We ran rMS-RPBEl on a tungsten atom occupying a hafnium lattice site in HfZrN₂ (P6̄m2, #187) (site fraction 1/9) and found that its density of states within about 0.4 eV of the Fermi level is 0.274 states/eV per atom.

We ran r²SCAN on a neutral arsenic-on-sulfur antisite in Y₈GeAs₄S₃ (R3̄m, #166) (pure-element reservoirs, 32-atom supercell) and found that its formation energy is 1.08 eV.